Computed values

| crystal | case | method | remark | migration barrier into a neighboring Ru vacancy [eV] |
|---|---|---|---|---|
| Sn-for-Ru substitution in amorphous Ru₇₀Ta₃₀ | arithmetic mean over sites | r²SCAN | not checked against measurements; a learned potential made the glass; other atoms move most in some hops; sites were chosen for an easy hop of the host's atom | 0.21 |
| Zr-for-Ru substitution in amorphous Ru₅₀Ti₅₀ | arithmetic mean over sites | RPBE on r2SCAN geometries | not checked against measurements; a learned potential made the glass; only 1 site gave a value; sites were chosen for an easy hop of the host's atom | 0.21 |